DFT results

| Formula | Case | Functional | Remark | Increase in inverse thermal conductivity at 300 K [m K/kW] |
|---|---|---|---|---|
| β-Si<sub>3</sub>N<sub>4</sub> | As dopant on a N site (AsN), 6h N site, charge +2, As relaxed off the site, like an interstitial beside a vacancy, no free-carrier scattering, 1e20 defects/cm³, averaged over directions | HSE06 (partly with r2SCAN force constants) + T-matrix and Boltzmann transport | the same calculation in r2SCAN missed its lab check on dopants that give free carriers; the defect's scattering is probably a little low; this method makes the pure crystal's conductivity far too high | 12 |